DFT results

Ta$_2$AsP in No. 187, +1% uniaxial strain parallel to [11$\bar{2}$0]; SevenNet-0 (machine-learned potential) (remark: without LO-TO splitting); highest zone-center phonon frequency 300 cm-1
NiAs-type nickel bismuthide; DFT-r2SCAN (remark: without LO-TO splitting); highest zone-center phonon frequency 209 cm-1
lead bismuth tantalum oxide (Pb$_2$BiTaO$_6$) in No. 25; rVV10 (remark: without LO-TO splitting); highest zone-center phonon frequency 777 cm-1
Ga$_2$B$_3$N$_4$As in No. 44; MACE-MPA-0 (machine-learned potential) (remark: doubtful: it relaxed to a cell whose proportions differ from the given one's by over 8%; without LO-TO splitting); highest zone-center phonon frequency 913 cm-1